Simulation summary

With DFT-r2SCAN, we obtain for CrFe₂Pd₄ (C2/m, #12) a bulk modulus of 169 GPa. Calculations on Ba4TiBi4 (C2/c) with r2SCAN+rVV10 yield a bulk modulus of 32 GPa. Calculations on YBiTe₃ (R3̄, #148) with r2SCAN+rVV10 yield a bulk modulus of 46 GPa. With DFT-r2SCAN, we obtain for Tl₂CdO₂ (P6₃mc, #186) a bulk modulus of 33 GPa. Calculations on KIrTe2 (R-3m) with r2SCAN+rVV10 yield a bulk modulus of 52 GPa. Calculations on Tl₂TiF₆ (R3̄m, #166) with DFT-r2SCAN yield a bulk modulus of 26 GPa. With DFT-r2SCAN, we obtain for Hf₄TaN₄ (I4/m, #87) a bulk modulus of 263 GPa. With r2SCAN+rVV10, we obtain for Bi₂O₂Te (I4/mmm, #139) a bulk modulus of 84 GPa.